Computed values

HfTi2GeO8 in P2/m | HSE06 hybrid DFT | formation energy per atom: -2.95 eV/atom
Co4CuNb3 in #139, same cell size and shape as Nb3Ru4Cu | r2SCAN meta-GGA | total magnetic moment per atom: 0.64 μB per atom
AgCuPdZn in #99 | r2SCAN meta-GGA | formation energy per atom: -0.11 eV/atom
Au5Mn in #189, at 9 gigapascals | HSE06 hybrid DFT | total magnetic moment per atom: 0.76 μB per atom
ordered Ba0.5Sr0.5Bi5 in #12, +2.25% shear deformation between [010] and [100] | r2SCAN meta-GGA (remark: doubtful: it relaxed to a cell whose proportions differ from the given one's by over 8%; without LO-TO splitting) | highest Γ-point phonon frequency: 129 cm^-1
Mg2PbS3 in #164 | DFT (PBEsol) | θD from the mean sound velocity: 352.8 K
TlSbF4 in C2, +2% biaxial strain in the (001) plane, other dimensions held | HSE06+BSE | Eb^exc of the direct-exciton ground state: 1.340 eV | optical gap (lowest bright exciton): 4.129 eV | n_BSE(589 nm): 1.847
OV2 in #164 | HISS | volume: 10.1 Å^3/atom
AlAsIn3P2Sb in #1 | HSE06 hybrid DFT | calculated VBM–CBM gap: 1.20 eV
LiMg3O4Rb in #8 | HSE12s | calculated VBM–CBM gap: 5.45 eV
C2BiO3 in C2/m, -1.6% biaxial strain in the (100) plane | HSE06+D3 | calculated lowest direct band-gap energy E_dir: 3.830 eV | elastic strain energy: 3.874 meV atom⁻¹ | average in-plane stress (tensile positive): -2.490 GPa
Ca2CdSTe2 in #71 | HSE06 hybrid DFT | calculated VBM–CBM gap: 1.51 eV